formula	symmetry	case	functional	remark	result
MgBe2Zn2S5	R3m	-	SevenNet-l3i5 (machine-learned potential)	-	formation energy -0.97 eV per atom
B₅Al₂Sb₇	I4̄m2	-	r2SCAN meta-GGA	-	density 5.400 g/cm³; mean distance to the nearest neighbour 2.377 Å; lattice constant a 3.875 Å; lattice constant c 39.33 Å; mean distance from the B site to its 4 nearest neighbours 2.323 Å
zirconium chromium antimonide ZrCrSb	Pnma	-	HISS	-	largest spin moment on one atom 3.937 μB
Ge₂N₂O	Cmc2₁	uniaxial strain ε = +2% along [010]	PBE0@PBE	-	calculated band gap 5.01 eV
Fe₅B₂Si	I4/mcm	uniaxial strain ε = +0.8% along [100]	r2SCAN meta-GGA	-	density of states within about 0.4 eV of the Fermi level 0.541 states/eV per atom; spin polarisation near the Fermi level -41.49 %; largest spin moment on one atom 2.593 μB; energy relative to the unstrained cell 0.537 meV/atom; uniaxial stress, positive in tension 2.096 GPa
As8Te3	R-3m	-	r2SCAN meta-GGA	-	density of states within about 0.4 eV of the Fermi level 0.181 states/eV per atom
cesium magnesium cadmium arsenide CsMg₂Cd₂As₃	Pmmm	-	rSCAN	doubtful: it includes the strain energy of another functional's geometry	formation energy -0.60 eV per atom
potassium mercury selenide KHgSe	C2/m	-	HSE06@PBE	-	calculated band gap 1.26 eV
vanadium palladium silicide V₂PdSi₂	P4/mbm	-	SevenNet-l3i5 (machine-learned potential)	-	bulk modulus 185 GPa
ordered Ba₀.₅Sr₀.₅Zn	R3m	-	WC	-	volume 34.0 Å³ per atom
CaPdSn2	Cmcm	-	PET-OMat-S (machine-learned potential)	-	volume 25.5 Å³ per atom
yttrium scandium gallium nitride YSc₄GaN₆	P2/m	uniaxial strain ε = +4.5% along [100]	SevenNet-l3i5 (machine-learned potential)	-	energy relative to the unstrained cell 19.86 meV/atom; uniaxial stress, positive in tension 11.53 GPa
Ag₂SiSeTe₂	Cmc2₁	+1.6% (100) biaxial strain, out-of-plane dimension fixed	r2SCAN meta-GGA	-	hole mass (harmonic mean over directions) 0.611 m_e; energy relative to the unstrained cell 4.508 meV/atom; mean in-plane stress, positive in tension 1.567 GPa
Mn₈P₂Sb₅As	Cm	-	HISS	-	density of states within about 0.4 eV of the Fermi level 0.352 states/eV per atom; spin polarisation near the Fermi level -7.11 %; largest spin moment on one atom 3.823 μB
ordered In₀.₁₂₅Sc₀.₈₇₅N	R3̄m	-	r2SCAN meta-GGA	-	electron effective mass 0.37 electron masses
Rb₃TeO₃F₃	R3	-	DFT-LDA	-	calculated smallest direct gap 2.725 eV